Computed values

Formula  Space group  System  Theory  Remark  E$_{vac}$ − E$_{F}$ [eV]  measured
Ba$_{8}$AuIn$_{2}$ (001)  C2/m, No. 12  7.6 Å thick  r2SCAN+SOC  -  2.50  -
Ga2TeSe  -  neutral Ga-on-Te antisite in a sheet, 32-atom cell  vdW-DF-cx  doubtful  4.67  -
PbCdSnTe$_{3}$ (100)  Imm2, No. 44  6.6 Å thick  GGA-PBEsol  -  4.45  -
MnRuNiAl  F-43m  (110) surface, 8.2 Å film  SOGGA  -  4.69  -
Ti$_{3}$Ni$_{3}$GeSi$_{2}$  -  thin film exposing the (10-10) face, about 10 Å thick, orientation given in the ordered crystal's axes, with tin in place of the outermost silicon  GGA-PBEsol  -  3.99  -
MgLa$_{2}$Ga$_{2}$  -  thin film exposing the (100) face, slab thickness of about 8 Å, surface indexed in the ordered cell  HSE  -  2.95  -
Sr8RhAu2  C2/m  (110) surface, 7.6 Å film  GGA-PBEsol  -  2.65  -
Ti$_{5}$WZn$_{2}$ (100)  I4/mmm, No. 139  6.8 Å thick  BEEF-vdW  -  4.39  -
Ir$_{2}$Rh (001)  Immm, No. 71  4.0 Å thick  GGA-PBEsol  -  5.03  -
CoCuAl$_{5}$ (11-20)  R3m, No. 160  4.2 Å thick  r²SCAN  -  4.32  -
CrMnSe$_{4}$  -  neutral manganese-on-chromium antisite defect (MnCr) in a sheet, 36-atom simulation cell  r²SCAN  -  5.82  -
cubic Rb$_{3}$Bi (110)  -  15.8 Å thick  AM05  doubtful  1.60  -
SrAu$_{2}$AgZn$_{2}$ (10-10)  P-3m1, No. 164  11.6 Å thick  HSE  -  3.85  -
CaLa$_{2}$Cu$_{2}$O$_{6}$ (101)  I4/mmm, No. 139  7.4 Å thick  HSE  -  4.53  -
SrLaAu3  Cmcm  (110) surface, 7.9 Å film  GGA-PBEsol  -  2.85  -
Mg$_{6}$Bi$_{2}$N (111)  Fm-3m, No. 225  5.2 Å thick  HSE  -  3.88  -
V$_{6}$W$_{5}$Mo (001)  Immm, No. 71  19.3 Å thick  HSE  -  4.98  -
fcc ruthenium metal (110)  -  8.0 Å thick  AM05  -  3.96  Ru (hcp, P63/mmc): work function 4.71 eV (298 K)
VRu3  P63/mmc  (10-10) surface, 14.0 Å film  mBEEF  -  4.65  -
Pt$_{4}$AgCu$_{5}$ (101)  P4/mmm, No. 123  5.4 Å thick  HSE  -  4.83  -
RhCuSe$_{4}$ (100)  P2/m, No. 10  9.6 Å thick  HSE  -  6.03  -
BaIrGe (100)  P4/nmm, No. 129  8.4 Å thick  HISS+SOC  -  2.72  -
YAlSi2  P-3m1  (10-11) surface, 13.5 Å film  r2SCAN+SOC  -  4.33  -
La$_{4}$CuZn (110)  P4/mmm, No. 123  5.2 Å thick  r2SCAN+SOC  -  2.87  -
Ga$_{3}$NAsSb (100)  Imm2, No. 44  11.2 Å thick  MGGAC  -  4.76  -
Fe$_{5}$PtPdNi$_{3}$ (110)  P4mm, No. 99  3.7 Å thick  GGA-PBEsol  -  4.83  -
Hf2ZrTiTe8  -  neutral Te vacancy (next to 2 Hf and 1 Ti) in a sheet, 36-atom cell  r2SCAN+SOC  -  4.67  -
Sc$_{3}$IrGa$_{5}$ (10-10)  P-62m, No. 189  11.4 Å thick  r²SCAN  -  3.61  -
Co$_{3}$PdNi$_{2}$ (11-20)  P-6m2, No. 187  5.1 Å thick  r²SCAN  -  4.45  -
Pt$_{5}$Ge (110)  C2/m, No. 12  8.9 Å thick  GGA-PBEsol  -  5.47  -
Ba$_{2}$Zn (110)  I4/mmm, No. 139  11.5 Å thick  r²SCAN  -  2.43  -
MnFeGe  Pmmn  (010) surface, 7.5 Å film  HSE  -  4.45  -